Computed values

## Si: silicon with 2 O and 1 H added, in charge state −1, structure 735f29
r²SCAN results
net change in energy since the start: -0.59 eV

## HfO2: the (−111) surface of monoclinic HfO2 with 3 O and 2 H added, structure 0c3a89
r²SCAN results
net change in energy since the start: -0.93 eV